First-principles data

Ta5NbN6 [Pmm2], O substituting for N (site 3 of 4), 1 in 12 by DFT (r2SCAN) -> lattice parameter along the a axis 2.941 Å, lattice parameter b 8.681 Å, length of lattice vector c 5.095 Å, mean dopant–neighbour distance over the 6 closest atoms 2.253 Å, volume change per atom 0.172 %
BeTiCTe [R3m] by DFT-PBEsol -> lattice parameter along the a axis 3.323 Å, length of lattice vector c 18.77 Å, crystallographic density D<sub>x</sub> 5.454 g/cm³, mean distance to the closest neighbouring atom 2.026 Å, minimum atomic pair distance r<sub>min</sub> 1.872 Å
w-AlN, Se incorporated on the N sublattice (Se<sub>N</sub>), +0.75% biaxial strain in the (0001) plane, 1/18 doping by DFT-PBEsol -> lattice parameter along the a axis 3.138 Å, length of lattice vector c 5.111 Å, mean dopant–neighbour distance over the 4 closest atoms 2.330 Å, volume change per atom 3.067 %
NiTaSi [F-43m] by DFT-PBEsol -> lattice parameter along the a axis 5.611 Å
cubic WC by DFT-PBEsol -> lattice parameter along the a axis 4.346 Å, crystallographic density D<sub>x</sub> 15.85 g/cm³, mean distance to the closest neighbouring atom 2.173 Å, average distance d<sub>avg</sub> from W to the 6 nearest atoms 2.173 Å [lab value: a = 4.22 Å (cubic, powder, X-ray diffraction); WC (hexagonal, P-6m2): density 15630 kg/m³, or 15.63 g/cm³]
GaAlAs<sub>2</sub> [P3m1] by DFT-PBEsol -> lattice parameter along the a axis 4.011 Å, length of lattice vector c 6.600 Å, crystallographic density D<sub>x</sub> 4.452 g/cm³, mean distance to the closest neighbouring atom 2.460 Å, minimum atomic pair distance r<sub>min</sub> 2.455 Å
InSb, slab cut parallel to the (110) plane, with a thickness of about 9 Å by DFT-PBE -> lattice parameter along the a axis 4.687 Å, lattice parameter b 6.629 Å, mean distance to the closest neighbouring atom 2.857 Å, distance between the outermost atomic planes 7.670 Å
GeSi4C5 [P3m1], Sb substituting for Ge, 1 in 4 by DFT-PBE -> lattice parameter along the a axis 3.150 Å, length of lattice vector c 12.88 Å, mean dopant–neighbour distance over the 4 closest atoms 2.069 Å, volume change per atom 1.468 %